Crystal, Symmetry, System, Theory, Result
SnPbGeTe3, No. 8, -, r2SCAN+rVV10, lattice thermal conductivity in its best direction at 300 K by the Boltzmann equation in r2SCAN 1.10 W/(m K)
ZnCdMg2Si3As6S, No. 1, -, "r2SCANh, of the electrons alone, at long wavelengths", birefringence 0.068; refractive index 2.888
AgZn2InSe4, I-4, (102) surface, r2SCAN+rVV10, surface energy 0.5 J/m2
GaInSe2, No. 160, -, r2SCAN meta-GGA, density 5.06 g/cm³; energy above competing phases 30 meV/atom; cohesive energy 3.23 eV/atom
lithium vanadium oxyfluoride (Li2VO2F), No. 194, -, r2SCAN+U, density 3.95 g/cm³; energy above competing phases 49 meV/atom
BiCdMgSb3, No. 1, -, r2SCAN+rVV10, net moment 0.0 μB/atom
YBe2B2O7H, No. 5, -, r2SCAN+rVV10, volume 10 Å³/atom
SnCd4HgCs2Se8, No. 15, -, r2SCAN+rVV10, volume 32 Å³/atom
marcasite iron ditelluride, -, -, r2SCAN meta-GGA, bulk modulus 97 GPa
MgK6Br2Cl6, No. 225, -, r2SCAN meta-GGA, volume 33 Å³/atom
ScMg9N2, R3m, -, DFT (PBEsol), phonon-limited resistivity at 300 K along the best direction 6.94 μΩ cm; ratio of the highest to the lowest resistivity by direction 13.39; phonon-limited resistivity at 77 K by Ziman's formula 1.27 μΩ cm; rise of the phonon-limited resistivity with temperature at 300 K 0.383 % per K; Drude lifetime of the electrons at 300 K 20.7 fs; plasma energy in PBEsol 4.85 eV
HfZr2N4, R-3m, -, r2SCAN meta-GGA, bulk modulus 217 GPa
InHgTl2O4, No. 123, -, r2SCAN meta-GGA, volume 15 Å³/atom
In4Te7Se3, Pm, "gap: HSE06, wavelength: 1310, thickness: 500", "an independent-particle absorption spectrum (r2SCAN+rVV10, shifted to HSE06's gap)", calculated height of the onset of absorption above the band gap 0.21 eV; refractive index at 1310 nm 3.49; birefringence at 1310 nm 0.767
AgCu2Pd4H3, No. 107, -, r2SCAN+rVV10, volume 11 Å³/atom
Si3As4, No. 121, -, DD-RSH-CAM with spin-orbit coupling, calculated excess of the least direct gap over the band gap by DD-RSH-CAM 0.51 eV